{"compound": "Bi2GaO5", "space_group": "C2/c", "method": "DFT (r2SCAN)", "reflectivity difference ΔR between polarisations at λ = 633 nm [points]": 5, "imaginary part of the interband dielectric function averaged over 800–2500 nm": 4.4, "average 700–1350 nm optical absorption per particle volume for a small spherical nanoparticle in water [μm² per μm³]": 7.8, "average 400–700 nm optical absorption per particle volume for a small spherical nanoparticle in water [μm² per μm³]": 3.6}
{"compound": "Cu₅Li₂S₅", "space_group": "C2, monoclinic", "method": "DFT (r2SCAN)", "reflectivity difference ΔR between polarisations at λ = 633 nm [points]": 5, "imaginary part of the interband dielectric function averaged over 800–2500 nm": 4.8, "average 700–1350 nm optical absorption per particle volume for a small spherical nanoparticle in water [μm² per μm³]": 43.9, "average 400–700 nm optical absorption per particle volume for a small spherical nanoparticle in water [μm² per μm³]": 10.5}
{"compound": "O₄Sc₃", "space_group": "Pm3̄m, cubic", "method": "DFT (r2SCAN)", "reflectivity difference ΔR between polarisations at λ = 633 nm [points]": 0, "imaginary part of the interband dielectric function averaged over 800–2500 nm": 0.1, "average 700–1350 nm optical absorption per particle volume for a small spherical nanoparticle in water [μm² per μm³]": 51.4, "average 400–700 nm optical absorption per particle volume for a small spherical nanoparticle in water [μm² per μm³]": 8.4}
{"compound": "CaHf₃Lu₄N₈", "space_group": "R3̄m, rhombohedral", "method": "DFT (r2SCAN)", "reflectivity difference ΔR between polarisations at λ = 633 nm [points]": 1, "imaginary part of the interband dielectric function averaged over 800–2500 nm": 2.2, "average 700–1350 nm optical absorption per particle volume for a small spherical nanoparticle in water [μm² per μm³]": 33.9, "average 400–700 nm optical absorption per particle volume for a small spherical nanoparticle in water [μm² per μm³]": 5.8}
{"compound": "Ca₅Cu₈La₃O₁₆", "space_group": "P4/mmm, tetragonal", "method": "DFT (r2SCAN)", "reflectivity difference ΔR between polarisations at λ = 633 nm [points]": 9, "imaginary part of the interband dielectric function averaged over 800–2500 nm": 0.1, "average 700–1350 nm optical absorption per particle volume for a small spherical nanoparticle in water [μm² per μm³]": 28.1, "average 400–700 nm optical absorption per particle volume for a small spherical nanoparticle in water [μm² per μm³]": 11.4}
{"compound": "Cu₂Nd₁₄P₆S₇", "space_group": "P6₃/mmc, hexagonal", "method": "DFT (r2SCAN)", "reflectivity difference ΔR between polarisations at λ = 633 nm [points]": 1, "imaginary part of the interband dielectric function averaged over 800–2500 nm": 10.3, "average 700–1350 nm optical absorption per particle volume for a small spherical nanoparticle in water [μm² per μm³]": 26.3, "average 400–700 nm optical absorption per particle volume for a small spherical nanoparticle in water [μm² per μm³]": 12.6}
{"compound": "HgB4N4", "space_group": "P-6m2", "method": "DFT (r2SCAN)", "reflectivity difference ΔR between polarisations at λ = 633 nm [points]": 65}
{"compound": "Mg₃N₂O₂Ta", "space_group": "P4/mmm, tetragonal", "method": "DFT (r2SCAN)", "reflectivity difference ΔR between polarisations at λ = 633 nm [points]": 72, "imaginary part of the interband dielectric function averaged over 800–2500 nm": 1.0, "average 700–1350 nm optical absorption per particle volume for a small spherical nanoparticle in water [μm² per μm³]": 33.7, "average 400–700 nm optical absorption per particle volume for a small spherical nanoparticle in water [μm² per μm³]": 18.8}